DFT results

rev-vdW-DF2 predicts that H2 adsorbed on Al/Sc-terminated Al3Sc(111) precovered with 13.8 N per nm² (1.16 nm² cell) (remark: the surface itself rearranges; the layer rearranges into a lower form than its reference; the layer is metastable) has an intra-adsorbate H–H bond length of 0.75 Å.
rev-vdW-DF2 gives H2 adsorbed on Si-terminated CoSi2(111) precovered with 8.1 Cl per nm² (simulation cell of 1.12 nm² in the surface plane) (remark: the surface itself rearranges) an intra-adsorbate H–H bond length of 0.75 Å.
rev-vdW-DF2 gives H2 on the Si-terminated tetragonal MoSi2(112) surface at an initial F coverage of 16.9 atoms/nm² (simulation cell of 1.24 nm² in the surface plane) (remark: the surface itself rearranges; may include a further rebuilding of the surface) an intra-adsorbate H–H bond length of 0.75 Å.